First-principles data

Q: What does r²SCAN give for tetragonal CuAmOSe (P4/nmm, no. 129)?
A: The mean imaginary part of the interband dielectric function from 800 to 2500 nm is 5.3.

Task: estimate the HSE06 result for triclinic C₁₁H₁₄N₄O₂ (P1, no. 1).
Answer: theoretical band gap Eg 5.76 eV

Task: estimate the r²SCAN result for tetragonal La₂Ni₄ZnSn₃ (P4̄m2, no. 115).
Answer: ΔEf -0.51 eV per atom

Q: What does r²SCAN give for AgNb(AsO4)2 (P-3m1)?
A: The energy spacing of the two uppermost valence bands is 0.00 eV.

Q: What does r2SCAN + SOC give for monoclinic C₅H₅NICl (P2₁/m, no. 11)?
A: The spin-orbit-induced spin splitting in the valence band is 0.00 meV, the coefficient α of the SOC-induced valence-band spin splitting is 0.00 eV Å, the spin splitting of the conduction band is 0.00 meV and the coefficient α of the linear-in-k spin splitting in the conduction band is 0.00 eV Å.

Task: estimate the r²SCAN result for LiBi3S5 (C2/m).
Answer: electron density-of-states effective mass 0.79 m_0, conduction-band effective DOS at 300 K 1.8e+19 cm⁻³, ΔE to next CB 0.06 eV, effective hole mass 0.84 m_0, mh* (DOS) 1.6 m_0 and valence-band effective DOS at 300 K 5.1e+19 cm⁻³

Q: What does r²SCAN give for tetragonal NdRh₂P₂ (P4/nmm, no. 129)?
A: The mean imaginary part of the interband dielectric function from 800 to 2500 nm is 26.

Q: What does r²SCAN give for tetragonal TaCoRh₂ (P4/mmm, no. 123)?
A: The DOS at the Fermi level (SOC included) is 0.52 per eV per atom and the cohesive energy Ec including the spin-orbit interaction is 6.13 eV per atom.